Calculated properties

With BEEF-vdW, we obtain for LaCrF6 [Fm-3m, No. 225] a max. atomic spin moment ms of 2.801 Bohr magnetons.

With HISS, we obtain for Nb4MoGe3(1 0 1) surface [I4/mcm, No. 140] (9.0 Å film) an E_vac − EF of 4.14 eV.

Calculations on a neutral Zn-on-La antisite in La2ZnGe [Fm-3m, No. 225] (32-atom cell, from the pure elements) with DFT-r2SCAN yield an energy of formation of 1.24 eV.

Calculations on YGe [C2/c, No. 15] with DFT-r2SCAN yield an average DOS within approximately ±0.4 eV of the Fermi level of 0.565 states/eV per atom.

With DFT-PBEsol, we obtain for MnPtAl(11-20) surface [P63/mmc, No. 194] (8.6 Å film) a γ_surf of 1.88 J/m2.

With DFT (LDA), we obtain for Mg15PdC8 [F-43m, No. 216] a max. atomic spin moment ms of 0.000 Bohr magnetons.

Calculations on WSnS4 [Pmmn, No. 59] with r2SCAN+rVV10+SOC yield a volume of 20.9 Å³/atom.

Calculations on La3MoO6 [R-3] with TM (remark: not the ground state) yield a max. atomic spin moment ms of 2.370 Bohr magnetons.

With DFT-r2SCAN, we obtain for the (11-20) surface of ScCuOS [R-3m] (9.0 Å film) a γ_surf of 0.85 J/m2.

With r2SCAN+rVV10, we obtain for a neutral As vacancy (site 3 of 4) in a sheet of SiAs2 (48-atom cell) an electron affinity (EA) of 5.18 eV.

With HSE03, we obtain for CaCu2GaGe(0 1 0) surface [Imm2, No. 44] (12.2 Å film) a calculated band gap Eg of 0.00 eV.

Calculations on a sheet of Mo2SSe3 with DFT-HSE06 yield a calculated widest band gap in the vicinity of the Fermi level of 2.084 eV and a calculated HOMO-LUMO gap of 2.084 eV.

Calculations on a Lu atom occupying a Ta lattice site (6-fold site) in TaN [P-62m, No. 189] (1 in 18) with r2SCAN+rVV10 yield an average DOS within approximately ±0.4 eV of the Fermi level of 0.122 states/eV per atom.

With HSEsol, we obtain for a (101) film of Hf2Ni2Ga (about 12 Å thick (on the ordered crystal's own axes)) an E_vac − EF of 3.60 eV.

With r2SCAN+rVV10, we obtain for a neutral Ni vacancy defect (12-fold site) in Ni5InP [P4/mmm, No. 123] (28-atom cell) an average DOS within approximately ±0.4 eV of the Fermi level of 0.408 states/eV per atom.

Calculations on Y6VO12 [R-3] with DFT-PBEsol yield a DOS spin polarization near EF of -21.71 % and a max. atomic spin moment ms of 0.147 Bohr magnetons.

With r2SCAN+rVV10, we obtain for an Al atom occupying a Ni lattice site in MgNi2P2 [I4/mmm, No. 139] (1 in 10) an average DOS within approximately ±0.4 eV of the Fermi level of 0.310 states/eV per atom.

Calculations on a neutral Zn-on-Sn antisite in BeZnSn2As4 [I-42m, No. 121] (32-atom cell, from the pure elements) with DFT-r2SCAN yield an energy of formation of 1.08 eV.

Calculations on a Ga atom occupying a Ge lattice site in Sc4Ir7Ge6 [Im-3m, No. 229] (1 in 12) with vdW-DF-cx yield an average DOS within approximately ±0.4 eV of the Fermi level of 0.418 states/eV per atom.

Calculations on a neutral Y vacancy defect in YRuIn5 [P4/mmm, No. 123] (28-atom cell) with DFT-r2SCAN yield a mean outward relaxation of the nearest neighbours around the defect of -0.083 Å and a maximum host-atom displacement of 0.095 Å.

Calculations on Ta substituting for V in 1T-VS2 [P-3m1] (1 in 9) with HSE06+D3(BJ) (remark: doubtful: it includes the strain energy of another functional's geometry) yield an energy of substitution of -0.58 eV.

Calculations on ordered Zr0.5Ti0.5Se2 [P2/m, No. 10] with HSE06+D3(BJ) yield an average DOS within approximately ±0.4 eV of the Fermi level of 0.089 states/eV per atom.

Calculations on Rb4CaCdSn2 [C2/m, No. 12] with PET-OMAD-S (machine-learned potential) yield a compression modulus of 12 GPa.

Calculations on a Bi atom occupying a Sb lattice site in Hf5CuSb3 [P63/mcm, No. 193] (1 in 12) with r2SCAN+D3(BJ)-ATM+SOC (remark: doubtful: it includes the strain energy of another functional's geometry) yield an energy of substitution of 1.11 eV.

Calculations on MgZn2Te3(1 0 0) surface [I-4m2, No. 119] (8.7 Å film) with DFT-HSE06 yield a calculated band gap Eg of 2.81 eV.

With DFT (LDA), we obtain for trigonal silver fulminate (AgNCO) a calculated widest band gap in the vicinity of the Fermi level of 2.811 eV and a calculated HOMO-LUMO gap of 2.811 eV.

With DFT-PBEsol, we obtain for Hf5MoRu4(1 1 0) surface [P4/mmm, No. 123] (9.1 Å film) a γ_surf of 2.56 J/m2.

Calculations on a neutral Fe-on-Cr antisite in CrFe2Ni5 [I4/mmm] (32-atom cell, from the pure elements) with DFT-PBEsol (remark: doubtful) yield an energy of formation of -0.24 eV.

With rev-vdW-DF2, we obtain for As substituting for Nb in beta-Nb2C [P-31m] (1 in 18) an average DOS within approximately ±0.4 eV of the Fermi level of 0.469 states/eV per atom.

Calculations on MgTl2SiTe4 [I-42m, No. 121] with PET-OMAD-S (machine-learned potential) yield a volume of 30.2 Å³/atom.

Calculations on a Mg atom occupying a Pt lattice site in Pt2Al3 [P-3m1, No. 164] (1 in 18) with AM05 (remark: doubtful: it includes the strain energy of another functional's geometry) yield an energy of substitution of 3.16 eV.

With PBEsol+DMFT, we obtain for FePd2Cu(1 0 0) surface [I4/mmm, No. 139] (3.9 Å film) a largest screened d-shell local moment in the paramagnetic phase of 2.961 Bohr magnetons and a largest instantaneous d-shell magnetic moment of 3.047 Bohr magnetons.